Crystal	Symmetry	System	Theory	dNN(Au–As) at q = 0 [Å]	off-centre displacement of the Au atom at charge 0 [Å]	dNN(Au–As) at q = -2 [Å]	off-centre displacement of the Au atom at charge -2 [Å]
luzonite AlAs4Ga3	P-43m	Au-for-Al substitution (AuAl), atomically ordered alloy	DD-RSH-CAM	2.50	0.02	2.50	0.01